- chalcopyrite AlAgS₂ (I4̄2d): PBEsol+D3(BJ) formation energy -0.81 eV/atom
- Al₂Ni₃Co (P2/m): r2SCAN formation energy -0.42 eV/atom
- CdSbP (C2): PBEsol formation energy 0.00 eV/atom
- PdYP (F4̄3m): RPA@r2SCAN formation energy -1.13 eV/atom
- W₄V₅ (P3̄m1): HSE06 formation energy -0.08 eV/atom
- SnAlRe (P4/nmm): LDA (remark: doubtful: it includes the strain energy of another functional's geometry) formation energy 0.03 eV/atom
- ZnBe₃At₈ (C2): optB86b-vdW (remark: doubtful: it includes the strain energy of another functional's geometry) formation energy -0.52 eV/atom
- RuMoBaAs₂ (I4̄m2): SevenNet-0 (machine-learned potential) formation energy -0.66 eV/atom
- Ga₃RuAl₂ (R3̄m): PET-OMat-S (machine-learned potential) formation energy -0.02 eV/atom
- CaAg2La (Fm-3m): LDA formation energy -0.30 eV/atom
- GaIn₄As₄Sb (R3m): HSE06 formation energy -0.31 eV/atom
- HfTiCu (P4/mmm): r2SCAN+rVV10 formation energy -0.12 eV/atom
- ZnRh₂Mo (I4/mmm): r2SCAN formation energy -0.25 eV/atom
- Sn₄Al₂O₁₁ (P1̄): rVV10 formation energy -2.09 eV/atom
- GaInTe₂ (R3̄m): r2SCAN+D4 formation energy -0.31 eV/atom
- Sn₃Al₇ (C2/m): HSE06 formation energy 0.20 eV/atom
- ScInTe2 (P63/mmc): PBEsol formation energy -0.84 eV/atom
- Zr₃N₂S (P6₃/mmc): r2SCAN formation energy -1.86 eV/atom
- AlGaInP₃ (P3m1): r2SCAN formation energy -0.51 eV/atom
- Zn₃Hg₄CdSe₈ (R3m): PBEsol formation energy -0.40 eV/atom
- Sc2SnSe5 (P-1): r2SCAN+D3(BJ) formation energy -1.25 eV/atom
- Mg₄HgSSe₄ (R3m): LDA (remark: doubtful: it includes the strain energy of another functional's geometry) formation energy -1.06 eV/atom
- Au₂AgCaBa (I4̄m2): PET-OMAD-S (machine-learned potential) formation energy -0.54 eV/atom
- TiRu2PtAl2 (Cmmm): HSE06 formation energy -1.11 eV/atom